DFT results

Q: What does PBE+D3 give for the Pb2CGe(11-20) surface in R3m, No. 160 (slab thickness = 6.1 Å)?
A: The average DOS within approximately ±0.2 eV of the Fermi level is 0.325 states/eV per atom.

Q: What does MS2 give for Ni2PAs in P-6m2, No. 187?
A: The average DOS within approximately ±0.2 eV of the Fermi level is 0.396 states/eV per atom and the Fermi-surface average of v_F is 6.244 10⁵ m/s.

Task: estimate the WC result for the Na2AgSn(10-10) surface in P6_3/mmc, No. 194 (slab thickness = 4.2 Å) (remark: doubtful).
Answer: average DOS within approximately ±0.2 eV of the Fermi level 0.395 states/eV per atom

Q: What does GGA-PBEsol give for TiWO4 in I-4m2, No. 119?
A: The average DOS within approximately ±0.2 eV of the Fermi level is 0.307 states/eV per atom.